PBE0-D3(BJ)//ωB97X-D3(BJ) run on gaseous MoCl3(PMe3), name: trichloro(trimethylphosphine)molybdenum (remark: a ground state's spin is unsure) finished: electronic energy of the doublet relative to the quartet = 0.12 eV
r2SCAN-D4//ωB97X-D3(BJ) run on gaseous MoOF, name: fluorooxomolybdenum (remark: the doublet is spin-contaminated, so the true gap may differ much) finished: electronic energy of the doublet relative to the quartet = 0.50 eV
B2GP-PLYP-D3(BJ)//ωB97X-D3(BJ) run on gaseous MoCp(NH2)2, name: diamido(cyclopentadienyl)molybdenum (remark: a ground state's spin is unsure) finished: electronic energy of the doublet relative to the quartet = 0.03 eV
B2GP-PLYP-D3(BJ)//ωB97X-D3(BJ) run on gaseous MoO(OMe), name: methoxooxomolybdenum (remark: the doublet is spin-contaminated, so the true gap may differ much) finished: electronic energy of the doublet relative to the quartet = 0.56 eV
ωB97M-V//ωB97X-D3(BJ) run on gaseous Nb(NtBu)Cl⁻, quartet, anion of: (tert-butylimido)chloroniobium (remark: the doublet is spin-contaminated, so the true gap may differ much; a ground state's spin is unsure) finished: electronic energy of the doublet relative to the quartet = 0.14 eV
B2GP-PLYP-D3(BJ)//ωB97X-D3(BJ) run on gaseous MoBr2(CO)⁺, quartet, cation of: dibromo(carbonyl)molybdenum (remark: the doublet is spin-contaminated, so the true gap may differ much) finished: electronic energy of the doublet relative to the quartet = 0.30 eV
r2SCAN-D4//ωB97X-D3(BJ) run on gaseous Co(NMe2)⁺, quartet, cation of: (dimethylamido)cobalt (remark: the doublet is spin-contaminated, so the true gap may differ much) finished: electronic energy of the doublet relative to the quartet = 0.34 eV
B2GP-PLYP-D3(BJ)//ωB97X-D3(BJ) run on gaseous WO(NMe2), name: (dimethylamido)oxotungsten (remark: the doublet is spin-contaminated, so the true gap may differ much) finished: electronic energy of the doublet relative to the quartet = 0.21 eV
r2SCAN-D4//ωB97X-D3(BJ) run on gaseous NbOF⁻, quartet, anion of: fluorooxoniobium (remark: the doublet is spin-contaminated, so the true gap may differ much; a ground state's spin is unsure) finished: electronic energy of the doublet relative to the quartet = 0.23 eV
B2GP-PLYP-D3(BJ)//ωB97X-D3(BJ) run on gaseous RuH2⁺, quartet, rearranged, cation of: ruthenium dihydride (remark: the doublet is spin-contaminated, so the true gap may differ much) finished: electronic energy of the doublet relative to the quartet = 0.64 eV
r2SCAN-D4//ωB97X-D3(BJ) run on gaseous OsO⁻, quartet, anion of: osmium monoxide (remark: the doublet is spin-contaminated, so the true gap may differ much) finished: electronic energy of the doublet relative to the quartet = 0.40 eV
B2GP-PLYP-D3(BJ)//ωB97X-D3(BJ) run on gaseous ReMe3⁻, quartet, anion of: trimethylrhenium finished: electronic energy of the doublet relative to the quartet = 0.22 eV